Simulation summary

We ran HSE06 on an As-on-Ga antisite (As_Ga) in CuAu-type GaInAs2 (ordered phase of the alloy, minimum-energy defect configuration at each q) (remark: not checked against measurements) and found that its (+1/0) level relative to the valence band maximum is 0.56 eV, its pressure coefficient of the (+1/0) transition level relative to the valence band maximum is 14 meV/GPa and its pressure derivative of the (+1/0) level depth below the conduction-band minimum is 89 meV/GPa.
We ran ωB97M-V/SMD//B3LYP-D4 with 12 explicit outer waters and a learned potential's vibrations on the aqueous conversion of [Ti(C4H3O5)(OH)(H2O)2] (octahedral, singlet, ligand bound by 1 alcohol O and 2 carboxyl O) to [Ti(C4H5O5)(OH)3] (octahedral, singlet, ligand bound by 1 alcohol OH and 2 carboxyl O, protonated at carboxyl O and coordinated alcohol O) (balanced by liquid water; ligand, in any protonation state: L-malate) (remark: not checked against measurements; unsure by about 10 kJ/mol) and found that its standard ΔG at 25 °C is 11.0 kJ mol⁻¹.
When the dissociation step *CCCC → *CCC + *C on the (0001) facet of Ru is calculated with RPBE//rev-vdW-DF2, the activation energy from the adsorbed reactant is 1.06 eV.
When Pt diffusion in fcc Cu (bulk) is calculated with r2SCAN (remark: this method missed its lab check), the diffusion activation energy Q, including any defect formation is 2.31 eV.
We ran r2SCAN on HSE06 geometries on a vacancy of In in bixbyite In2O3 in Ia-3 (charge -2, spin 1/2, on the In site with 6 O at a mean 2.19 Å, about C1 symmetry, nucleus: O with 3 In at 2.09 to 2.15 Å, 3.04 Å from the atom with the most spin) (remark: this charge is never the stable one) and found that its ¹⁷O C_Q is 1.90 MHz and its site spin magnetisation (Voronoi-cell integration) is 0.103 electrons.
When the etch step (*Si)(*SiH)2SiH + NH3(g) → (*Si)(*SiH)SiH(NH2) + *SiH2 (NH3 breaking the Si-Si chain bond) on H-covered Si(110) with one adatom bound to each topmost Si (periodic slab with a lateral area of 1.25 nm²) is calculated with rev-vdW-DF2//r2SCAN+rVV10 (remark: r2SCAN+rVV10 missed its lab check on barriers), the forward barrier from the adsorbed state is 1.76 eV, the TS energy relative to isolated reactants is 1.60 eV, the E_a,rev is 0.97 eV and the overall E_a (max. rise from any state to a later state) is 1.76 eV.
When an In atom (bonded to 6 O; to 5 O without the defect; 2.56 Å from the defect) at interstitial H (charge -1; as a hydroxyl; nearest metals Ga at 2.4 Å, In at 2.6 Å, In at 2.7 Å, Ga at 2.7 Å and Ga at 2.9 Å) in amorphous InGaZnO4 of low density (5.53 g/cm³) is calculated with r2SCAN (remark: such values missed their lab check, which had only other elements; a learned potential made the glass; metals trap two of the electrons, and in HSE06 such forms are almost never as stable as charge +1), the ¹¹⁵In nuclear quadrupole coupling constant (C_Q) is 172 MHz and the EFG tensor asymmetry is 0.78.
We ran transition-state theory on optB88-vdW//r2SCAN+rVV10 (no better than guessing on published processes) on the initial uptake of Si2Cl6 after the inhibitor butanethiol (100 Pa; a layer with a one-molecule gap in each cell wherever it stays) on bare Cu(111) versus methylated amorphous SiO2 (a model of SiOCH), with 2.8 Si-CH3 and 1.4 OH per nm² (precursor at 10 Pa) (remark: r2SCAN+rVV10 missed its lab check on sticking probabilities; first steps on ideal surfaces, not a film's selectivity; one patch of a glass that a learned potential made; the limits are for a further step that takes 1 s or no time; the slab may have a lower form; this approach missed its lab check on selectivity) and found that its minimum log10 ratio of the uptake rate on Cu(111) to that on SiOCH at 250 °C is -10.6 and its upper limit of log10 of the uptake rate on Cu(111) over that on SiOCH at 250 °C is -4.1.
When the splitting of adsorbed MoO2Br into adsorbed MoO2 and one bromine adatom on the silicon-terminated (10-11) plane of hexagonal MoSi2 is calculated with RPBE//rev-vdW-DF2, the activation energy from the adsorbed reactant is 0.69 eV.
We ran r2SCAN on monoclinic (P21/c) HfO2 with Mg on 9.38% of the cation sites and compensating vacancies on 4.69% of the O sites (stress-free, one quasi-random Hf29Mg3O61 cell) (remark: not checked against measurements) and found that its shortest cell edge in the pseudocubic setting is 5.126 Å, its intermediate pseudocubic lattice parameter is 5.135 Å and its long-axis lattice parameter of the pseudocubic cell is 5.285 Å.
When As on Si's site next to N on C's site in 4H-SiC in P63mc (4H polytype, charge +1, spin 1/2, on the hexagonal site of C and the quasi-cubic site of Si, about Cs symmetry, nucleus: Si with 4 C at 1.88 Å, 3.03 Å from the atom with the most spin) is calculated with PBEsol on HSE06 geometries (remark: the isotropic part lacks core polarization), the ²⁹Si isotropic hyperfine coupling constant is -15.9 MHz and the anisotropic HF interaction constant b for ²⁹Si (defined by A∥ = a + 2b) is -1.63 MHz.
When an intermediate species in the vapor-phase ligand exchange of CoCl2 with BH3 producing CoHCl and BH2Cl (quartet, with both the old and the new bonds) is calculated with PW6B95-D3(BJ)//ωB97X-D3(BJ) (remark: not checked against measurements), the enthalpy minus the summed enthalpies of the isolated reactants, all at 298 K is -120.1 kJ mol⁻¹.
When RP-structured Ba2ZrO4 (vanishing stress tensor) is calculated with r2SCAN+rVV10 (remark: not checked against measurements), the energy relative to 1 perovskite BaZrO3 + 1 rock-salt BaO is -142.9 meV per formula unit.
We ran HSE06 on interstitial O next to interstitial O in beta-Ga2O3 in C2/m (charge +1, spin 1/2, about C1 symmetry, nucleus: Ga with 4 O at 1.79 to 2.03 Å, 2.41 Å from the atom with the most spin) (remark: this charge is never the stable one) and found that its ⁶⁹Ga quadrupole coupling constant is 72.5 MHz, its asymmetry parameter of the electric-field-gradient (EFG) tensor is 0.20, its site spin magnetisation (Voronoi-cell integration) is -0.002 electrons, its s-projected spin magnetization within the atom's PAW sphere is -0.001 electrons and its net p-electron spin within the atom's projector augmented-wave sphere is -0.002 electrons.
When H at an interstitial site (H_i) in cubic yttrium oxide (ground-state configuration in each charge state) is calculated with HSE06 (remark: not checked against measurements), the min eig(P_ij), elastic dipole tensor, q = -1, E_F − E_VBM = 0 (positive for expansion) is 2.1 eV, the intermediate principal value of the elastic dipole tensor (positive = expansive) for charge state -1, Fermi level at the VBM is 3.9 eV and the P_max(q = -1, E_F = E_VBM), largest eigenvalue of the elastic dipole tensor (positive = expansion) is 3.9 eV.
We ran PBE0-D3(BJ)/SMD//B3LYP-D4 with no outer waters and a literature proton hydration energy on the ionization equilibrium [Mo(OH)2(H2O)4]⁺ ⇌ H⁺ + [Mo(OH)3(H2O)3] in aqueous media (remark: the same calculation in ωB97M-V/SMD missed its lab check; the method's mean absolute error on like measurements is 4.1 log units) and found that its dissociation constant (pKa, 25 °C) is 10.0.